Q: What does HLE16 give for AlBN2 (Pm, No. 6) (-1.5% equibiaxial strain in (100))?
A: The calculated Eg (direct) is 3.737 eV.

Task: estimate the HSE06 result for TaW3Si8 (Pmmm).
Answer: lowest q = 0 optical phonon frequency ν_opt (minus sign if imaginary) 142.0 cm-1

Q: What does r²SCAN give for AlLaSeS (Pm, No. 6)?
A: The V/N is 23.9 A^3/atom.

Q: What does r2SCAN+D3(BJ) give for Zr3S5Te (P3m1, No. 156) (uniaxial strain ∥ [11-20]: -1.5%)?
A: The mean strain normal to the load axis is 0.284 %.